Calculated properties

| crystal | space group | case | method | remark | result |
|---|---|---|---|---|---|
| H at an interstitial site in low-density amorphous InGaZnO₄, ρ = 4.75 g cm⁻³ | - | sample #6 (168 atoms), Fermi level at the CBM, relative to ½H₂ | DD-PBE0 | a learned potential made the glass; not checked against measurements; includes a lasting rearrangement of the glass | formation energy of a hydroxyl with two nearby trapped electrons at the most stable site in charge state -1 -1.16 eV |
| Ru(0001)-p(2×2)-O (θ = 1/4, hcp sites) | - | surface Ru atom (bonded to 9 Ru, and to O of the adsorbate; 1.1 Å below the adsorbate-free surface's top heavy atom; one of 2 alike) beside adsorbed atomic O, surface coverage 0.99 nm⁻² | RPBE ΔSCF on r²SCAN+rVV10 geometries | a bond of the surface opens | Ru 3d5/2 core-level binding energy relative to EF (calibrated against one experimental peak) 280.07 eV; binding energy offset of the ruthenium 3d5/2 photoemission peak from the substrate's own peak 0.07 eV |
| aqueous cleavage of the Hf-O bond of Hf(OH)3-OY(OH)2(H2O) (a cluster model of doped or mixed HfO2) by OH⁻ | - | with 3 extra water molecules treated explicitly, 1 mol L⁻¹ etchant, via hydrolysis | PBE0-D3(BJ)/SMD//B3LYP-D4 | this method missed its lab check; includes the metal's uptake of water; the metal may hold too few waters; forms with a further bridge, which can be much lower, were left out | free energy of the pre-reaction complex with respect to the isolated reactants at 25 °C -100.3 kJ/mol; free energy barrier to Hf–O bond breaking measured from the isolated reactants at 25 °C -43.7 kJ/mol; Gibbs free energy of the product complex relative to the separated reactants at 25 °C -57.3 kJ/mol |
| Si | Fd-3m | interstitial Cu at the Frank partial of interstitial type, Burgers vector 1/3⟨111⟩, line along ⟨110⟩, fault plane (111), core structure: 5/7 ring, with every atom fourfold, one defect per 15.4 Å of line | HSE06 on r²SCAN geometries | the same calculation in r2SCAN missed its lab check | dislocation binding energy of the defect with charge +1, positive if attractive 0.49 eV; dislocation binding energy of the defect with charge 0, positive if attractive 0.80 eV |
| lone Pb adatom on a suspended 1H-MoS₂ sheet, one layer thick, with a 21.8° tilt boundary of pentagons and heptagons with S-S bonds | - | adatom at its binding site | r²SCAN+rVV10 | - | net atomic charge of Pb from Bader analysis 1.06 e; shortest Pb-S distance 2.67 angstrom; shortest Pb-Mo distance 3.36 angstrom |
| β-Si₃N₄(0001), surface coverage 6.0 NH₂ nm⁻² and 6.0 NH nm⁻² | - | reaction N-H* + MoCl5 → N-MoCl4* + HCl (first ligand exchange), 1.50 nm² slab cell | rev-vdW-DF2//r²SCAN+rVV10 | not checked against measurements | ΔE_ads before reaction (negative if bound) -1.31 eV; energy of reaction from isolated reactants to adsorbed products, before any product desorbs -0.86 eV |
| nickel disilicide | - | open [11-2] step on the (111) surface, CaF2-type, unreconstructed vicinal (132), 7.6 Å wide terraces terminated by a complete Si-Ni-Si trilayer, stoichiometric monolayer-high step, lowest-energy edge (PBEsol, midpoint of the chemical potential range), least coordinated atom Si (CN = 5) | LDA on rescaled PBEsol geometries | such dipoles came out smaller than the few measured ones | step-induced dipole moment μ per edge repeat (μ > 0 lowers the work function) -0.401 D |
| precursor complex in the gas-phase ligand metathesis of RhCl(PF₃)₂ with Al(CH₃)₃ giving Rh(CH₃)(PF₃)₂ and Al(CH₃)₂Cl | - | spin-zero state | ωB97X-D3(BJ) | - | Al-Cl bond distance (bond that forms during the reaction) 3.46 angstrom; Al-Cl MBO (bond formed on reaction) 0.00 |
| reaction CCCC* → 2 C2* on Si-terminated MnP-type RhSi(011) (axes b < a < c) | - | - | harmonic transition-state theory on rev-vdW-DF2 | this method missed its lab check on barriers | log10 of the forward rate constant in s⁻¹ at 200 °C -9.4; log10 of the forward rate constant in s⁻¹ at 300 °C -5.6; log10 of the forward rate constant in s⁻¹ at 400 °C -2.9; log10 of the reverse rate constant in s⁻¹ at 300 °C, per site at unit coverages 1.7 |
| glassy In₂O₃ | - | In atom (bonded to 6 O; 2.79 Å from the defect) at interstitial H (charge +1; as a hydroxyl; nearest metals In at 2.6 Å, In at 2.7 Å, In at 2.8 Å, In at 2.9 Å and In at 3.1 Å) | r2SCAN | such values missed their lab check, which had only other elements; a learned potential made the glass | ¹¹⁵In quadrupolar coupling constant C_Q 255 MHz; quadrupolar asymmetry parameter ηQ 0.75 |
| alpha-quartz silica | - | defect pair of a N dopant on an O site and a N dopant on an O site (N(O)–N(O)), charge +1, spin 1/2, about C1 symmetry, nucleus: Si with 3 O at 1.59 to 1.62 Å and 1 N at 1.85 Å, 2.79 Å from the atom with the most spin | HSE06 | - | N↑ − N↓ in the atom's Voronoi cell 0.003 electrons; atomic s spin population ρs (PAW sphere) -0.002 electrons; l = 1 component of the spin population in the atom's PAW sphere -0.004 electrons; Nd↑ − Nd↓ in the atom's PAW sphere 0.002 electrons |
| free-standing (112) slab of tetragonal (P42/nmc) ZrO₂ with 8 cation layers | - | 3.6 × 3.6 × 5.2 Å cell setting, -1.5% equibiaxial strain, adsorbate-free | one-shot HSE06 on r²SCAN+rVV10 orbitals and geometries | this method missed its lab check; the k-mesh can miss a band edge | ionisation potential from the bulk valence band maximum averaged over the two faces 7.85 eV |
| rutile-type TiO₂ with 1 Al on the Ti sublattice and 1 F on the O sublattice per 8-formula-unit cell | - | lowest-energy arrangement considered, -2% biaxial epitaxial strain, (110) film, space group Cm, ideal rutile axes ordered a ≤ b, single-domain state at 0 K with strain held fixed | LDA | the same calculation in r2SCAN+rVV10 missed its lab check; the cell is polar, so this may be a frozen ferroelectric's response; undoped rutile TiO2 comes out much too soft | effective dielectric constant perpendicular to the film plane over a ±1 MV/cm field range 84.4; polarisation response to a 1 MV/cm field normal to the film, in the less polarisable sense 5.93 μC/cm²; stored energy density at an out-of-plane field of 1 MV/cm in the stiffer direction 2.78 J/cm³ |
| the aqueous cleavage of the Si-O bond of Si(OH)F2-OSiH3 (a cluster model of SiO2) by F⁻ | - | 6 further explicit waters, etchant at 1 mol/L, associative path | ωB97M-V/SMD//B3LYP-D4 | this method missed its lab check; the change with temperature is unreliable | Gibbs free energy of activation ΔG‡ at 80 °C for the greatest climb from the reactants or any previously reached minimum 53.5 kJ/mol; common logarithm of the transition-state theory (TST) rate per bond per second in 1 molar etchant at 80 °C 5.0 |
| indium zinc oxide (amorphous, 1 In per 2 Zn) | - | Zn atom (bonded to 4 O; 3.84 Å from the defect) at an O vacancy (charge +2; the missing O was bonded to 3 In and 2 Zn; nearest metals Zn at 2.2 Å, In at 2.4 Å, In at 2.4 Å, Zn at 2.4 Å and In at 2.6 Å) | LAK on r²SCAN geometries | such values missed their lab check; a learned potential made the glass | C_Q(⁶⁷Zn) 32.0 MHz |
| 180° domain wall of (100) orientation in HfO₂ in its polar orthorhombic Pca2_1 structure | - | with the tetragonal pattern reversed and the polar layers in register | PBEsol | not checked against measurements | domain wall energy per unit area 262.4 mJ/m²; barrier for the whole domain wall to move one step, with oxygen crossing the cation plane 32.7 mJ/m²; ΔP across the wall, with O crossing the cation plane 135.6 μC/cm² |